We ran DD-PBE0 on HSE06 geometries on substitutional iron on the titanium site in anatase (TiO2) (charge -1, spin 5/2, about D2d symmetry, nucleus: Ti with 6 O at 1.90 to 2.00 Å, 3.03 Å from the atom with the most spin, mean of 4 alike) (remark: hardly checked against measurements for such a metal) and found that its isotropic HFCC of titanium-47 is -0.36 MHz and its ⁴⁷Ti anisotropic hyperfine coupling b (A∥ = a + 2b) is -0.17 MHz.